DFT-r2SCAN run on Ir2 Si1 (Pnma, orthorhombic), (112)-oriented surface finished: work function φ = 4.97 eV
r2SCAN+rVV10 run on marcasite-type FeSe2, (100)-oriented surface, nonmagnetic calculation finished: work function φ = 5.42 eV
DFT-r2SCAN run on Ca1 Rh2 Sc1 (Fm-3m, cubic), (210)-oriented surface finished: work function φ = 3.20 eV
DFT-r2SCAN run on Au1 Ga1 Pt2 (P4/mmm, tetragonal), (100)-oriented surface finished: work function φ = 4.79 eV
DFT-r2SCAN run on bcc Au, (001)-oriented surface finished: work function φ = 4.97 eV [experimental value: Au (fcc, Fm-3m): work function = 5.47 eV (single crystal, (001) face)]
r2SCAN+rVV10 run on Ge1 Sb1 Zr1 (I4/mmm, tetragonal), (101)-oriented surface finished: work function φ = 4.59 eV
r2SCAN+rVV10 run on Au1 Hf2 Re1 (Fm-3m, cubic), (111)-oriented surface finished: work function φ = 3.92 eV
r2SCAN+rVV10 run on Pd1 Ti1 (P4/mmm, tetragonal), (110)-oriented surface finished: work function φ = 4.13 eV
r2SCAN+rVV10 run on Ba1 Mg1 Pt1 (P4/nmm, tetragonal), (001)-oriented surface finished: work function φ = 2.37 eV
DFT-PBE run on rock salt LaS (Fm-3m, cubic), (100)-oriented surface finished: work function φ = 2.21 eV [experimental value: LaS (phase not stated): work function = 4.15 eV (1700 K, thermionic emission)]
DFT-r2SCAN run on Ba1 Ni1 Si1 (Pnma, orthorhombic), (001)-oriented surface, nonmagnetic calculation finished: work function φ = 2.11 eV
DFT-r2SCAN run on Ag2 O1 Ti2 (P-3m1, trigonal), (0001)-oriented surface finished: work function φ = 4.05 eV
r2SCAN+rVV10 run on ThPtSi (I41md), (110) surface finished: work function φ = 3.70 eV
DFT-r2SCAN run on Ge1 Ir1 Pt1 (Pnma, orthorhombic), (100)-oriented surface finished: work function φ = 5.09 eV
DFT-r2SCAN run on Ge1 Hf2 (I4/mcm, tetragonal), (112)-oriented surface finished: work function φ = 3.67 eV
DFT-r2SCAN run on Cu1 Pr1 Si1 (P6_3/mmc, hexagonal), (10-12)-oriented surface finished: work function φ = 3.49 eV